We ran PBEsol on Cu3 Ni3 Sn2 (space group Amm2, no. 38) (+1.2% biaxial strain in the (001) plane) and found that its density of states within about 0.2 eV of the Fermi level is 0.531 states/eV per atom, its energy relative to the unstrained cell is 2.676 meV/atom and its mean in-plane stress, positive in tension is 2.765 GPa.

We ran HSE06+SOC on LiInCl2 (space group R-3m) (at 9 GPa) and found that its calculated band gap is 0.96 eV.

When Hf1 S4 Sn1 (space group P2/m, no. 10) is calculated with HSE06 (remark: doubtful: the step to a band edge, which was taken from another method's bands, may not hold here), the calculated smallest direct gap is 1.476 eV.

When In2GaAlO6 (space group R3) is calculated with PBE, the volume is 11.0 Å³/atom.

When C3 Ge1 Si3 Sn1 (space group Cm, no. 8) (+1% biaxial strain in the (100) plane) is calculated with r2SCAN, the density of states within about 0.2 eV of the Fermi level is 0.074 states/eV per atom, the energy relative to the unstrained cell is 3.068 meV/atom and the mean in-plane stress, positive in tension is 3.602 GPa.

We ran PBEsol on Ag2 In2 Sb1 (space group Cm, no. 8) and found that its formation energy is 0.07 eV/atom.

When W3MoSe8 (space group Cmcm) is calculated with optB88-vdW (remark: doubtful: it includes the strain energy of another functional's geometry), the energy relative to the Pmm2 order is -0.465 meV/atom.

When Ba2 O6 Ti1 Zr1 (space group Fm-3m, no. 225) is calculated with PBE (remark: without LO-TO splitting), the highest zone-center phonon frequency is 750 cm-1.